[harmonic transition-state theory on r2SCAN+rVV10//rev-vdW-DF2] elementary step SiBr2CH3* + * → SiBrCH3* + Br* on Mo(110) (remark: the same calculation in rev-vdW-DF2 missed its lab check on barriers; further bonds break past the saddle): log₁₀(k_−1/s⁻¹), reverse step, per site with θ = 1 for each reacting adsorbate, T = 300 °C = -8.1
[harmonic transition-state theory on optB88-vdW//rev-vdW-DF2] SiH3SiH2SiH2* dissociation into SiH2SiH2* and SiH3* on the Co/Si-terminated CoSi2(110) surface (remark: the same calculation in rev-vdW-DF2 missed its lab check on barriers; the barrier may be far too high, as the path may not begin at the reactant's lowest pose; no saddle, as the path falls straight to the products): log₁₀(k_−1/s⁻¹), reverse step, per site with θ = 1 for each reacting adsorbate, T = 300 °C = 1.4
[harmonic transition-state theory on RPBE//rev-vdW-DF2] dissociation of adsorbed CH3CH2OH to adsorbed CH2CH2OH and H on Rh(111) with 1.9 preadsorbed acetylacetonate ligands per nm², 1.57 nm² cell, acac: acetylacetonate: log₁₀(k_−1/s⁻¹), reverse step, per site with θ = 1 for each reacting adsorbate, T = 300 °C = 6.6
[harmonic transition-state theory on rev-vdW-DF2] reaction SiH3CH3* → SiH2CH3* + H* on Ni-terminated δ-Ni2Si(100) (axes b < a < c) precovered with 7.6 CH3 per nm², A = 1.05 nm² (remark: this method missed its lab check on clean surfaces' barriers; the surface itself rearranges; the layer rearranges into a higher form than its reference, and a lower one may exist; the search may have missed a lower arrangement of the layer; getting through the layer probably has a higher barrier): log₁₀(k_−1/s⁻¹), reverse step, per site with θ = 1 for each reacting adsorbate, T = 300 °C = 10.2